formula  functional  remark  activation barrier relative to the adsorbed reactant [eV]
the reaction CNH2* → NH2* + C* on Ru(10-11)  rev-vdW-DF2  this method missed its lab check  1.14
the reaction Mo(cyclo[CCHCHCHCHCH])(C6H6)* → Mo(C6H6)* + cyclo[CCHCHCHCHCH]* on Mo(110)  r2SCAN+rVV10//rev-vdW-DF2  the same calculation in rev-vdW-DF2 missed its lab check; the barrier may be too low, as DFT didn't follow the whole path; the barrier may be far too high, as the path may not begin at the reactant's lowest pose  1.12